Simulation summary

compound	space group	case	theory	result
InCu$_{4}$Sn	F$\bar{4}$3m, cubic	same cell size and shape as AgCu$_{4}$Sn	r²SCAN	mean nearest-neighbor separation 2.607 Å; mean distance d$_{avg}$ of the 16 nearest atoms from the In site 2.925 Å
Ba2In2O5	Ima2	+2% biaxial strain in the (001) plane, other dimensions held	r²SCAN	mean nearest-neighbor separation 2.242 Å; minimum distance from In to its nearest neighbors 2.067 Å; longest center-to-vertex distance in the In coordination polyhedron 2.377 Å